Calculated properties

ZnO(10-10)/CaO(100) heterojunction | r2SCAN+rVV10 with HSE06 band edges | VBM of ZnO relative to CaO -0.0888 eV | CBM of ZnO relative to CaO -2.88 eV
Pm-3m PrHg(110) on Fm-3m Cu(111), fit 2 | r2SCAN+rVV10 | separation work 2.47 J/m^2 | closest atomic contact across the interface 2.68 Å | V_CPD -1.61 eV
Al(100)/BiInO3(100) contact | r2SCAN+rVV10 with HSE06 band edges (remark: this method failed a lab check: a barrier's change between two metals on one substrate) | n-type barrier height 1.08 eV | p-type barrier height 2.76 eV
Mo2N(101)/YPtSb(110) | r2SCAN+rVV10 | closest atomic contact across the interface 2.58 Å | interfacial dipole energy -0.0345 eV
InN(0001)A/SrF2(111) heterojunction | r2SCAN+rVV10 with HSE06 band edges | VBM of InN relative to SrF2 4.49 eV | CBM of InN relative to SrF2 -3.90 eV
K/Ge(111) stack | r2SCAN meta-GGA | interface energy 0.0129 J/m^2
VNiTe2 [Pmna] | r2SCAN meta-GGA | maximum local magnetic moment 1.77 μB | saturation magnetization 0.00 T | magnitude of the spin polarization at the Fermi level 0.00 % | energy of the lowest non-ferromagnetic order relative to the ferromagnetic state -47 meV per magnetic atom
CoSi(100)/Sr2ZnN2(001) contact | r2SCAN+rVV10 with HSE06 band edges (remark: this method failed a lab check: a barrier's change between two metals on one substrate) | n-type barrier height 0.949 eV | p-type barrier height 0.671 eV